First-principles data

## Mo(110) with 0.9 F per nm² on its terrace, etch step *MoO2 + *F → MoO2F(g) (the Mo is an adatom, and takes F from the terrace), 1.12 nm² cell
r2SCAN+rVV10 results
remark: not checked against measurements; the open-shell product is less sure
ΔE_rxn (to separated products): 5.66 eV
product desorption energy: 5.25 eV
ΔE_des of the volatile product from its most stable adsorbed configuration located: 5.70 eV

## the reaction Ru(Me-amd)(CO)2* → Ru(Me-amd)(CO)* + CO* on Ru(10-11), Me-amd: N,N'-dimethylacetamidinate
optB88-vdW//rev-vdW-DF2 results
remark: this method puts whole depositions too far uphill; close to its periodic image, so may depend on the cell's size
ΔE of reaction with adsorbates at infinite separation: -0.16 eV

## AlCl2* -> AlCl* + Cl* on γ-TiAl(110) with Al termination
r2SCAN+rVV10//rev-vdW-DF2 results
remark: this method puts whole depositions too far uphill; the slab's lower magnetic state isn't used
ΔE of reaction with adsorbates at infinite separation: 0.27 eV

## 4H-SiC(0001), with one H on each top Si atom, reaction Si-H* + BuSH → Si-SBu* + H2 (BuSH = butanethiol), 0.98 nm² cell
ωB97M-V//r2SCAN+rVV10 results
remark: not checked against measurements; on the hexagonally stacked one of this polytype's two terraces
reaction energy to the adsorbed products, relative to the separated reactants: -0.59 eV
energy of the separated products relative to the separated reactants: -0.53 eV
desorption energy of the gaseous by-product: 0.06 eV

## Si(111), with one H on each top Si atom, etch step (*Si)2SiF2 + H2O2(g) → (*Si)SiF2(OH) + *Si(OH) (H2O2 breaking the Si-Si back bond; once the site has reacted with 1 HF), 1.15 nm² cell
HSE06-D3(BJ)//r2SCAN+rVV10 results
remark: not checked against measurements
reaction energy relative to the separated reactants: -4.56 eV

## amorphous Ta2O5 with 4.7 OH per 100 Å² of surface, reaction O-[C3H9Si]* + HfCl4 → O-HfCl3* + [C3H9Si]Cl at a full inhibitor layer of (dimethylamino)trimethylsilane (bound by SiMe3(NMe2) + H* → SiC3H9* + C2H7N; 3.9 per nm²), surface cell area 1.27 nm²
rev-vdW-DF2//r2SCAN+rVV10 results
remark: not checked against measurements; one patch of a glass that a learned potential made; the slab has a lower form
reaction energy to the adsorbed products, relative to the separated reactants: 0.96 eV
energy of the separated products relative to the separated reactants: 0.10 eV

## fragmentation of adsorbed CH2CH into CH2 and CH adspecies on Si-terminated NiSi2(111)
r2SCAN+rVV10//rev-vdW-DF2 results
remark: not checked against measurements
ΔE of reaction with adsorbates at infinite separation: 1.17 eV

## reaction acac* → CH3C(O)CHC(CH2)O* + H* on Si-terminated CoSi2(111), acac: acetylacetonate
r2SCAN+rVV10//rev-vdW-DF2 results
remark: not checked against measurements
ΔE of reaction with adsorbates at infinite separation: -0.47 eV

## otherwise H-covered Si(110), reaction CH3* + H* → CH4(g) (recombinative desorption) at two bonded surface atoms (Si-CH3 and Ge-H), 1.25 nm² cell
HSE06-D3(BJ)//r2SCAN+rVV10 with a ωB97M-V cluster correction results
remark: not checked against measurements
reaction energy with products at infinite separation: 1.61 eV
ΔEr to the adsorbed product state, prior to desorption: 1.42 eV
desorption energy of the gaseous product: 0.20 eV

## amorphous SiO2 with 4.1 OH per 100 Å² of surface, reaction O-H* + MoO2Br2 → O-MoO2Br* + HBr at a full inhibitor layer of bis(dimethylamino)dimethylsilane (bound by SiMe2(NMe2)2 + H* → SiC4H12N* + C2H7N; 2.1 per nm²), less one molecule per cell,, surface cell area 1.45 nm²
rev-vdW-DF2//r2SCAN+rVV10 results
remark: not checked against measurements; one patch of a glass that a learned potential made; the reference layer relaxed to a lower form; the slab has a lower form
reaction energy to the adsorbed products, relative to the separated reactants: -0.05 eV
energy of the separated products relative to the separated reactants: 0.00 eV

## CH3CH2CH3* dissociation to CH3CHCH3* + H* on the CoSi(100) surface exposing both Co and Si
rev-vdW-DF2 results
remark: not checked against measurements
ΔE of reaction with adsorbates at infinite separation: 0.23 eV

## Al(CH3)2Cl* + CuI* → Al(CH3)2ClI* + Cu* step on the (001) surface of θ-CuAl2 with Al termination
r2SCAN+rVV10//rev-vdW-DF2 results
remark: this method puts whole depositions too far uphill; the surface itself rearranges
ΔE of reaction with adsorbates at infinite separation: 0.30 eV